DFT results

| Compound | Symmetry | Functional | ε2 at 0.5 eV excluding the intraband (Drude) term | ε2 at 0.75 eV excluding the intraband (Drude) term | ε2 at 1 eV excluding the intraband (Drude) term | ε2 at 1.25 eV excluding the intraband (Drude) term | ε2 at 1.5 eV excluding the intraband (Drude) term | ε2 at 2 eV excluding the intraband (Drude) term |
|---|---|---|---|---|---|---|---|---|
| monoclinic Ba2Pd2Sr3 | No. 12 | r²SCAN | 47 | 35 | 27 | 23 | 16 | 9.5 |